First-principles data

a shorted capacitor of polar (Pca21) Hf0.5Zr0.5O2 (001) between Mo(110) electrodes, 8 cation planes thick, ordered alloy, bcc Mo strained to fit the film, abrupt single-domain model, polarization counted from cubic fluorite, with 1 O added for each outermost cation at its top interface, at the bottom electrode
functional: LDA on r2SCAN+rVV10 geometries
remark: the same calculation in r2SCAN+rVV10 missed its lab check; includes any change in the interface's bonding
Δφ_Bn on switching P from pointing toward the electrode to pointing away from it: 0.17 eV

short-circuited CoSi₂(001)/AlN(0001)/CoSi₂(001) capacitor with a wurtzite film and Co-terminated electrodes, CaF₂-structure CoSi₂ strained onto a film of 8 cation planes, atomically abrupt contacts, single-domain state
functional: r2SCAN+rVV10
remark: not checked against measurements
min. principal electrode strain for lattice matching to the film (tensile > 0): -2.6 %
higher principal epitaxial strain of the electrode on the film (tensile positive): 1.2 %

polar orthorhombic (Pca21) HfO2 with Mg on 3.12% of the cation sites and compensating vacancies on 1.56% of the O sites, (001) film at -3% biaxial strain, one quasi-random Hf31MgO63 cell, lowest unconstrained path found for polarization reversal in 32 formula units
functional: r2SCAN+rVV10
remark: not checked against measurements; the path passes a structure below both polar states
polarization switching barrier: 27.5 meV per formula unit

amorphous SiO₂ with 4.1 OH/nm², reaction O-SiH(NMe2)2* + H2O → O-SiH(NMe2)(OH)* + HNMe2 (co-reactant's ligand exchange; following O-H* + SiH(NMe2)3 → O-SiH(NMe2)2* + HNMe2; the grafted Si is bonded to one O of the surface), surface supercell of 1.45 nm²
functional: RPBE//r2SCAN+rVV10
remark: r2SCAN+rVV10 missed its lab check on barriers; a higher saddle may lie on the way; one patch of a glass that a learned potential made; the by-product is still bonded
reverse barrier height with respect to the products in their adsorbed state: 0.27 eV

H:Si(001)-2×1, reaction SiH3CH3(g) + H* → SiH2CH3* + H2(g) (exchange with a surface group; the two bonds swap partners) at a surface Ge atom next to Ge, simulation cell of area 2.36 nm²
functional: RPBE//r2SCAN+rVV10
remark: not checked against measurements
transition-state energy above the adsorbed reactants: 1.93 eV
TS energy relative to isolated reactants: 2.13 eV
back-reaction barrier from the surface-bound products: 2.19 eV
effective activation barrier E_eff (maximum height of any state above any preceding state, desorption included): 2.13 eV

gaseous HfI3, name: hafnium triiodide
functional: ωB97M-V//ωB97X-D3(BJ)
remark: a ground state's spin is unsure; spin-contaminated
contribution of hafnium 5d atomic orbitals to the molecular orbital holding the excess electron in the relaxed anion: 62 %
contribution of hafnium 6s atomic orbitals to the molecular orbital holding the excess electron in the relaxed anion: 28 %
contribution of iodine 5p atomic orbitals to the molecular orbital holding the excess electron in the relaxed anion: 4 %
residual weight of the relaxed anion's extra-electron orbital after projecting out the occupied free-atom shells: 7 %
RMS radius of the excess-electron orbital in the relaxed anion: 1.9 Å

monoclinic Ga₂O₃, Nᵢ, charge +1, spin 1, about Cs symmetry, nucleus: Ga with 4 O at 1.79 to 2.01 Å, 2.69 Å from the atom with the most spin
functional: DD-PBE0 on HSE06 geometries
remark: the isotropic part lacks core polarization
isotropic hf interaction constant a of ⁶⁹Ga: 25.4 MHz
anisotropic part (A∥ − a_iso)/2 of the ⁶⁹Ga hyperfine interaction: 5.26 MHz

non-crystalline InGaZnO₄ formed by cooling at 270 kelvin per picosecond, Ga atom (with a share of the trapped electrons; neighbours O at 1.86, 1.91 and 2.17 Å; nearest metal Ga at 2.53 Å; 2.53 Å from the defect) at interstitial H (charge -1; as a hydroxyl; nearest metals Zn at 2.4 Å, Zn at 2.5 Å, Ga at 2.5 Å, Zn at 2.9 Å and Zn at 3.1 Å)
functional: HSE06 on r2SCAN geometries
remark: such values missed their lab check; a learned potential made the glass; metals trap two of the electrons, and in HSE06 such forms are almost never as stable as charge +1
C_Q(⁷¹Ga): 37.9 MHz
asymmetry parameter of the nuclear quadrupole interaction: 0.84

W (space group Im3̄m, #229), substitutional Si solute on the W site at a coherent (112) twin boundary
functional: r2SCAN meta-GGA
remark: not checked against measurements
ΔE_seg (site adjacent to the fault plane, nearest position, negative = segregation favored): 0.009 eV
minimum segregation energy among sites near the fault, negative if attractive: -0.366 eV

gaseous GaCl(NH2), name: amidochlorogallium
functional: binary-encounter-Bethe (BEB) theory on Hartree-Fock orbitals with an ωB97M-V threshold
remark: not checked against measurements
total ionization cross section at an incident electron energy of 10 eV: 0.131 Å²
total ionization cross section at an incident electron energy of 12 eV: 0.414 Å²
total ionization cross section at an incident electron energy of 15 eV: 1.54 Å²
total ionization cross section at an incident electron energy of 20 eV: 3.51 Å²
total ionization cross section at an incident electron energy of 30 eV: 6.09 Å²
total ionization cross section at an incident electron energy of 50 eV: 8.18 Å²

a-In-Ga-O (cation ratio In:Ga = 1:2), Ga atom (neighbours O at 1.91, 1.92, 1.94, 1.95 and 1.99 Å; nearest metal Ga at 2.92 Å; 2.41 Å from the defect) at interstitial H (charge +1; as a hydroxyl; nearest metals Ga at 2.4 Å, Ga at 2.4 Å, Ga at 2.7 Å, Ga at 2.8 Å and Ga at 3.0 Å)
functional: r2SCAN meta-GGA
remark: such values missed their lab check; a learned potential made the glass; includes a lasting rearrangement of the glass
C_Q(⁷¹Ga): 19.7 MHz
asymmetry parameter of the nuclear quadrupole interaction: 0.25

SiCl₂SiCl₃(ads) → SiCl₃(ads) + SiCl₂(ads) on C49-TiSi₂(021) (Si termination, a < c < b)
functional: rev-vdW-DF2
breaking Si–Si bond length in the transition state: 2.71 Å
imaginary frequency of the transition state (magnitude, rigid slab): 79 cm-1
transition-state net Bader charge of the adsorbate: -0.56 e
zero-point energy correction to the forward activation energy: -0.03 eV

gas-phase dissociative electron attachment e⁻ + ZrCpH2 → ZrCpH + H⁻
functional: B2GP-PLYP-D3(BJ)//ωB97X-D3(BJ)
remark: not checked against measurements
thermodynamic threshold energy at 0 K: 2.39 eV

In dangling bond (backed by two As and one O) with Si in place of the In near the interface of HfO2 on In-terminated InAs(001), 0.2 Å into the InAs from interface 1, its upper cation-terminated (001) face against HfO₂
functional: HSE06 hybrid DFT
remark: one site in one model
total spin magnetization in charge state 0: 0.00 μ_B
distance from the Si atom to its nearest bonded neighbor, O, in the 0 charge state: 1.752 Å
Q(Si) from IAO analysis, charge state 0: 0.69 e

P21/m AuAl(010) with one adsorbed F atom per cell, 160 Å² surface cell, cell with β = 92°
functional: PBEsol+SOC + Boltzmann transport
remark: the same calculation in r2SCAN missed its lab check on pure metals; a wider cell would probably scatter more
fraction of drift momentum lost in surface scattering, 1 - p (0 if specular): 0.282
direction-averaged (ρ − ρ_bulk)·d per surface of a thick film: 5.90 μΩ cm nm
thickness-normalised excess resistivity Δρ·d for one surface of a thick film, current in the [100] direction: 8.01 μΩ cm nm
added resistivity times thickness per surface of a thick film (current perpendicular to [100]): 3.78 μΩ cm nm
diffuse surface scattering cross section per defect: 9.3 Å²
defect-induced increase in the resistivity-thickness product, scaled to a defect density of 1 nm⁻²: 1.96 μΩ cm nm

gaseous pyridazine
functional: ωB97M-V//ωB97X-D3(BJ)
remark: more diffuse functions might bind the anion more; the ion is at best metastable
contribution of carbon 2p atomic orbitals to the molecular orbital holding the excess electron in the relaxed anion: 50 %
contribution of nitrogen 2p atomic orbitals to the molecular orbital holding the excess electron in the relaxed anion: 46 %
RMS radius of the excess-electron orbital in the relaxed anion: 2.0 Å

a-In-Zn-O (cation ratio In:Zn = 2:1), O atom (of a hydroxyl; neighbours Zn at 2.05 Å (which has 4 O), In at 2.21 Å (6 O), Zn at 2.30 Å (5 O); H at 0.996 Å; 1.0 Å from the defect) at interstitial H (charge +1; as a hydroxyl; nearest metals Zn at 2.4 Å, In at 2.7 Å, In at 2.7 Å, Zn at 2.8 Å and In at 2.9 Å)
functional: r2SCAN meta-GGA
remark: not checked against measurements; a learned potential made the glass; includes a lasting rearrangement of the glass; without the cell's charged background, about 0.2 eV higher per unit of positive charge; with the core hole its sign may differ
initial-state chemical shift of the O 1s binding energy from its mean in the defect-free film: 0.65 eV
O 1s binding energy shift in the initial-state approximation, relative to the same atom without the defect: 0.58 eV

gaseous SiHFBrI, name: bromofluoroiodosilane
functional: ωB97X-D3(BJ)
vibrational zero-point energy: 0.388 eV
lowest normal-mode frequency (harmonic): 103 cm-1
largest harmonic wavenumber: 2328 cm-1

gas-phase dissociation Rh(acac)(C2H4)2 → Rh(C2H4)2 + acac, acac: acetylacetonato
functional: ωB97M-V//ωB97X-D3(BJ)
remark: not checked against measurements
bond dissociation energy at 0 K: 3.62 eV

Si3N4 (space group P63/m), β-Si3N4-type structure, in compression along [0001], other stresses relaxed
functional: r2SCAN meta-GGA
remark: past the peak, where the crystal may have given way; past the first instability in r2SCAN
true compressive stress at 26% compression: 249.5 GPa

gaseous S(OH)(OiPr), name: hydroxo(isopropoxo)sulfur
functional: ωB97M-V//ωB97X-D3(BJ)
weight of S-centered 3p orbitals in the rearranged anion's excess-electron orbital: 63 %
weight of O-centered 2p orbitals in the rearranged anion's excess-electron orbital: 33 %
r_rms of the excess-electron orbital (rearranged anion): 1.6 Å

a-In-Zn-O (cation ratio In:Zn = 1:3), O atom (bonded to 2 In and 2 Zn at 1.99 to 2.18 Å) (the higher in coupling of 2 such), defect-free, melt-quenched sample 3
functional: r2SCAN with semicore states
remark: such values missed their lab check; a learned potential made the glass
¹⁷O C_Q: 1.54 MHz

sapphire (Al₂O₃), C_Al-Zn_Al, charge +2, C1 symmetry, local vibrational mode: the 2nd highest of 3
functional: r2SCAN meta-GGA
remark: its lab check passed, but had no case like this
wave number within the harmonic approximation: 1369 cm-1
harmonic wavenumber ν̃ with the defect's carbon-12 atom replaced by carbon-13: 1329 cm-1

a-InGaZnO (In:Ga:Zn = 4:2:3), O atom (bonded to 1 In, 1 Ga and 1 Zn at 1.80 to 2.08 Å), defect-free, melt-quenched sample 2
functional: LAK on r2SCAN geometries
remark: such values missed their lab check; a learned potential made the glass
¹⁷O C_Q: 3.90 MHz